[DFT (PBE)] TaIr2NiSi4 (Pm): average Ta-site bond length (15 nearest neighbors) = 2.921 Å